| Crystal | Symmetry | Case | Functional | Remark | Result |
|---|---|---|---|---|---|
| Mg3Ga2S6 | R3 | - | r2SCAN meta-GGA | - | C11 66.8 GPa; C12 28.4 GPa; C13 26.7 GPa; C33 85.6 GPa; C44 19.1 GPa; C14 -0.3 GPa |
| YPt2B | P6222 | electrons | r²SCAN with spin–orbit coupling | The undoped crystal's own electrons and holes change the coefficient by 10 μV/K or more up to 10²⁰ per cm³ at 300 K, up to 10²¹ at 600 K and up to 10²¹ at 900 K, and the second set's often at heavier doping and lower temperature too. Those values hang on the overlap, and on giving electrons and holes the same relaxation time. r2SCAN can close a real gap. HSE06 gives these bands no gap | S (300 K, doping 1e+18 cm⁻³) -9 μV K⁻¹; S (300 K, doping 1e+19 cm⁻³) -9 μV K⁻¹; S (300 K, doping 1e+20 cm⁻³) -11 μV K⁻¹; S (300 K, doping 1e+21 cm⁻³) -27 μV K⁻¹ |
| Cd4Te3S | Pmm2 | holes | HSE06 with spin–orbit coupling | - | maximum power factor per unit relaxation time (PF/τ) at 300 K 5.5 ×10¹⁰ W/(m K² s); maximum power factor per unit relaxation time (PF/τ) at 600 K 14 ×10¹⁰ W/(m K² s); maximum power factor per unit relaxation time (PF/τ) at 900 K 23 ×10¹⁰ W/(m K² s) |
| CuGaSiSe4 | I-4 | - | r2SCAN meta-GGA | - | most intense Raman peak 182 1/cm; percent area of the most intense Raman band 49; Raman efficiency dS/dΩ of the most intense line 4400 ×10⁻⁹ per cm per sr; sum of the scattering efficiencies of all Raman lines 9100 ×10⁻⁹ per cm per sr; isotropic average of the electronic dielectric tensor 7.46 |
| Ba3Rh(CN)3 | P63/m | - | r2SCAN meta-GGA | - | phonon contribution to the Helmholtz free energy (T = 50 K) 72 meV/atom; phonon contribution to the Helmholtz free energy (T = 100 K) 68 meV/atom; phonon contribution to the Helmholtz free energy (T = 200 K) 52 meV/atom; phonon contribution to the Helmholtz free energy (T = 298 K) 27 meV/atom; phonon contribution to the Helmholtz free energy (T = 600 K) -86 meV/atom; phonon contribution to the Helmholtz free energy (T = 1000 K) -288 meV/atom |
| Hg(OH)F | P212121 | - | r2SCAN meta-GGA | - | Kurtz–Perry effective second-harmonic generation coefficient dKP 0.63 pm/V; maximum second-order NLO coefficient d for co-polarized fundamental and SH waves 0.86 pm/V; Miller coefficient 0.044 pm/V |
| lithium tartrate | Cc | - | r²SCAN and r²SCAN+rVV10 | - | εs 4.1 |
| Ag2SnTeS2 | Cmc21 | - | HSE06 with spin–orbit coupling | - | intrinsic carrier density at 600 K 6.8e+14 cm⁻³; intrinsic carrier density at 900 K 4.7e+16 cm⁻³ |